Computed values

amorphous Co77Ta15Cr8 was studied in r2SCAN meta-GGA (remark: a learned potential made the glass; some cells are partly ordered; this method failed its lab check), where its vibrational thermal conductivity at 300 K equals 0.72 W/(m K).
Within r2SCAN meta-GGA, Co–Zr–B amorphous alloy (71 at.% Co, 7 at.% Zr and 22 at.% B) (remark: a learned potential made the glass; this method failed its lab check) is found to have a vibrational thermal conductivity at 300 K of 0.85 W/(m K).
Co–Hf amorphous alloy (84 at.% Co and 16 at.% Hf) was studied in r2SCAN meta-GGA (remark: a learned potential made the glass; some cells are partly ordered; this method failed its lab check), where its vibrational thermal conductivity at 300 K equals 0.65 W/(m K).
Within r2SCAN meta-GGA, Co–Si–B amorphous alloy (80 at.% Co, 9 at.% Si and 11 at.% B) (remark: a learned potential made the glass; some cells are partly ordered; this method failed its lab check) is found to have a vibrational thermal conductivity at 300 K of 0.95 W/(m K).
amorphous Fe71Ni16B13 was studied in r2SCAN meta-GGA (remark: a learned potential made the glass; this method failed its lab check), where its vibrational thermal conductivity at 300 K equals 0.96 W/(m K).
Fe–Nb–Si amorphous alloy (68 at.% Fe, 16 at.% Nb and 16 at.% Si) was studied in r2SCAN meta-GGA (remark: a learned potential made the glass; some cells are partly ordered; this method failed its lab check), where its vibrational thermal conductivity at 300 K equals 0.80 W/(m K).
Within r2SCAN meta-GGA, amorphous Co68Nb18Hf14 (remark: a learned potential made the glass; some cells are partly ordered; this method failed its lab check) is found to have a vibrational thermal conductivity at 300 K of 0.63 W/(m K).
Fe–Nb–Si–B amorphous alloy (63 at.% Fe, 7 at.% Nb, 18 at.% Si and 12 at.% B) was studied in r2SCAN meta-GGA (remark: a learned potential made the glass; this method failed its lab check), where its vibrational thermal conductivity at 300 K equals 0.82 W/(m K).